Simulation summary

| crystal | space group | functional | remark | result | lab value |
|---|---|---|---|---|---|
| rocksalt sodium chloride | - | SCAN | - | ω_TO(Γ) 179 1/cm | zone-centre TO phonon 164 cm⁻¹ (300 K, reststrahlen frequency) |
| zincblende zinc selenide | - | vdW-DF2 | - | ω_TO(Γ) 175 1/cm | zone-centre TO phonon 210 cm⁻¹ (zincblende, 300 K) |
| double perovskite cesium sodium iron chloride | - | DFT-PBEsol | the highest polar mode's | ω_TO(Γ) 242 1/cm | - |
| perovskite KMgF3 | Pm-3m | r2SCANh | the highest polar mode's | ω_TO(Γ) 478 1/cm | - |
| orthorhombic potassium chromate (K2CrO4) | #62 | DFT-PBE | the highest polar mode's | ω_TO(Γ) 930 1/cm | - |
| diamond cubic silicon | - | r2SCAN0 | - | ω_TO(Γ) 537 1/cm; Γ-point LO phonon wavenumber 537 1/cm | zone-centre TO phonon 520 cm⁻¹ (bulk, zero pressure, Raman), zone-centre LO phonon 517 cm⁻¹ (298 K) |
| zero-dimensional perovskite Cs4PbBr6 | R-3c | revPBE | the highest polar mode's | ω_TO(Γ) 89.4 1/cm | - |
| tetragonal calcium tungstate | - | PBE0 | the highest polar mode's | ω_TO(Γ) 806 1/cm | - |